compound, space group, functional, result
FeIrAl2, P4/mmm, DFT-r2SCAN, interband ε2 at 3 eV 11; interband ε2 at 5 eV 9.4
Tl3Fe2Cl9, P-3m1, r²SCAN+U+rVV10, density of states effective mass for electrons 9.4 m_0; Nc at 300 K 7.2e+20 cm⁻³; energy separation to the next conduction band of the same spin 0.03 eV; effective mass (holes) 1.5 m_0; mdh* 3.1 m_0; effective density of states at the valence band edge at 300 K 1.3e+20 cm⁻³
Y3Mg3RhGa2, P-62m, DFT-r2SCAN, average Bader charge of Y 1.53 e; average Bader charge of Mg 1.38 e; average Bader charge of Rh -3.61 e; average Bader charge of Ga -2.56 e
Y6As5F, C2/m, DFT-r2SCAN, reflectivity for light of wavelength 450 nm 32 %; reflectivity for light of wavelength 550 nm 33 %; reflectivity for light of wavelength 633 nm 27 %; reflectivity for light of wavelength 650 nm 25 %
C6H5ClN6, Pc, r²SCAN+rVV10, density of states effective mass for electrons 5.7 m_0; Nc at 300 K 3.4e+20 cm⁻³; splitting between the lowest and second-lowest conduction bands 0.00 eV; effective mass (holes) 1.9 m_0; mdh* 3.2 m_0; effective density of states at the valence band edge at 300 K 1.4e+20 cm⁻³
LaUCl6, P-6, DFT-HSE06, computed E_gap 3.1 eV
La2Rh4InGa3, P-4m2, DFT-r2SCAN, maximum ρλ over the transport axes 32.7 ×10⁻¹⁶ Ω m²
BaSrAl2Si2, P-3m1, DFT-r2SCAN, Si-site Vzz 0.31 ×10²¹ V/m²; quadrupole asymmetry parameter for silicon 0.00
CrSb2, Pnnm, DFT-r2SCAN, interband ε2 at 0.5 eV 13; interband ε2 at 0.75 eV 17; interband ε2 at 1 eV 25; interband ε2 at 1.25 eV 23; interband ε2 at 1.5 eV 25; interband ε2 at 2 eV 26
CaLa2CBi, P4/mmm, r²SCAN+rVV10, volume-normalized absorption cross section of a small nanosphere in water (400–700 nm) 11 μm²/μm³; volume-normalized absorption cross section of a small nanosphere in water (700–1350 nm) 10 μm²/μm³
Cu2HgSiTeS3, Cm, r²SCAN shifted to the HSE06 gap, "computed absorption edge offset above Eg 0.09 eV; energy at which direct absorption first reaches 10 per micrometre 2.33 eV; linear absorption coefficient (direct transitions, 589 nm) 7.9 per μm; maximum theoretical PV efficiency for a 0.5-micrometer-thick absorber (direct absorption only) 29.7 %"
C12H16N4NiO4S, C2/c, r²SCAN+rVV10, bulk modulus 18 GPa